| Compound | Symmetry | Functional | N-type doping limit below the conduction-band bottom [eV] | P-type doping limit above the valence-band top [eV] |
|---|---|---|---|---|
| Ti₂ON₂ | P1 | the study of doping limits (r2SCAN, against HSE06's band edges) | 0.04 | 1.99 |
| Ca₆N₂Te₃ | R3̄c | the study of doping limits (r2SCAN+rVV10, against HSE06's band edges) | 0.04 | 0.28 |